Calculated properties

BLYP gives L12 Fe3Pd (Pm-3m) (remark: without LO-TO splitting) a maximum zone-center phonon frequency (no LO-TO splitting) of 232 cm-1.